Calculated properties

Compound & Symmetry & Case & Theory & Remark & ¹⁷⁵Lu isotropic hyperfine parameter a [MHz] & Anisotropic ¹⁷⁵Lu hyperfine constant b (A∥ = a + 2b) [MHz] \\
\hline
monoclinic HfO$_2$ & No. 14 & Si substituting for Hf paired with Lu substituting for Hf, charge 0, spin 1/2, about C1 symmetry, nucleus: Lu with 7 O at 2.13 to 2.85 Å, part of the defect, 4.64 Å from the atom with the most spin & HSE & a lower, rearranged state exists; the isotropic part lacks core polarization & 7.49 & 2.91 \\